Simulation summary

Crystal & Space group & Case & Method & Remark & Result \\
\hline
tetragonal Li2InAlTe4(102) surface & I-4 & - & r²SCAN+rVV10 & - & E_surf 0.49 J/m² \\
tetragonal Ru2Be2Ga & P4/mbm & - & DFT-r2SCAN & - & computed electronic band gap 0.00 eV \\
N-melilite (Y2Si3O3N4) & - & - & DFT-HSE06 & - & computed electronic band gap 4.11 eV \\
monoclinic Zn3Se2S(010) surface & Cc & - & RPBE & - & hydrogen adsorption energy calculated with the RPBE functional 1.62 eV \\
orthorhombic CuGe2N3 & Cmc2_1 & - & DFT-r2SCAN & - & cell volume per atom 11.2 Å3/atom \\
orthorhombic EuMgPd & Pnma & - & BEEF-vdW & the magnetic order is undecided & total magnetic moment per atom 2.37 Bohr magnetons per atom \\
trigonal YCuTe2(01-12) surface & P3m1 & against: Si & r²SCAN+rVV10 & a learned potential puts a cut that couldn't be used 0.10 J/m² lower & ionisation potential from a semi-local functional 4.71 eV; semi-local DFT electron affinity (EA) 3.94 eV \\
Zn2InPN4 & Pmn21 & - & DFT-HSE06 & - & computed electronic band gap 2.85 eV \\